r2SCAN meta-GGA run on NbMoAl6 in C2/m, monoclinic finished: magnetic moment = 0.08 μB/atom
BEEF-vdW run on Gd2AgZn (110) surface in P4/mmm, tetragonal, 7.6 Å thick film finished: magnetic moment = 3.65 μB/atom
HISS run on La3Mn2N5 (100) surface in Immm, orthorhombic, 3.6 Å thick film (remark: not the ground state) finished: magnetic moment = 0.80 μB/atom
r2SCAN meta-GGA run on DyCd2 in P6/mmm finished: magnetic moment = 1.56 μB/atom
HSE06 hybrid DFT run on VSn2 (11-20) surface in P6422, hexagonal, 11.3 Å thick film finished: magnetic moment = 0.74 μB/atom
r2SCAN meta-GGA run on VPt4S3Se7 in Cm, sheet, 2 layers finished: magnetic moment = 0.07 μB/atom
BEEF-vdW run on MnGa2O4 in Fd-3m (remark: not the ground state) finished: magnetic moment = 0.71 μB/atom
optPBE-vdW run on MnAl4, (110)-oriented film, thickness ≈ 9 Å, indexed as {210} in the underlying cubic cell, In substituted for the outermost Al finished: magnetic moment = 0.27 μB/atom
AM05 run on LaYMo2O8 in I-4m2, tetragonal finished: magnetic moment = 0.16 μB/atom
HISS run on NbMnIrAl in F-43m, (110) surface, 8.6 Å film finished: magnetic moment = 0.50 μB/atom
DFT (PBEsol) run on Ca6VS7O in I4mm finished: magnetic moment = 0.07 μB/atom
HSE06 hybrid DFT run on Mn4FeNi5 (101) surface in P4/mmm, tetragonal, 10.7 Å thick film finished: magnetic moment = 2.38 μB/atom
mBEEF run on HfNbMn2 in Fm-3m, (110) surface, 6.5 Å film finished: magnetic moment = 0.81 μB/atom
PBEsol+SOC run on Cr2Ag2SbS6 in C2/m, monoclinic finished: magnetic moment = 0.45 μB/atom
r2SCAN meta-GGA run on Ti3WO8 in P2 finished: magnetic moment = 0.17 μB/atom
DFT (PBEsol) run on Fe3PtNi2 in P4/mmm, (110) surface, 3.6 Å film finished: magnetic moment = 1.77 μB/atom
r2SCAN meta-GGA run on PaCl4 (001) surface in I41/amd, tetragonal, 7.5 Å thick film finished: magnetic moment = 0.20 μB/atom
r2SCAN+rVV10 run on FeNiZn2 in P4/mmm, tetragonal finished: magnetic moment = 0.63 μB/atom
DFT (PBEsol) run on Mn2Rh3Ge in Cmmm, (010) surface, 19.2 Å film finished: magnetic moment = 1.46 μB/atom
BEEF-vdW run on Rh2AgAuP4O16 in C2/m, monoclinic finished: magnetic moment = 0.00 μB/atom
HSE06 hybrid DFT run on Nb5Mo4Fe in P4/mmm, tetragonal finished: magnetic moment = 0.11 μB/atom
HSE06 hybrid DFT run on Rb2MnCu2Te4 in C2/m, (001) surface, 9.6 Å film finished: magnetic moment = 0.39 μB/atom
DFT-LDA run on MnCoCdSi (110) surface in P4mm, tetragonal, 3.9 Å thick film finished: magnetic moment = 0.88 μB/atom
DFT (PBEsol) run on rutile VO2 in P42/mnm finished: magnetic moment = 0.33 μB/atom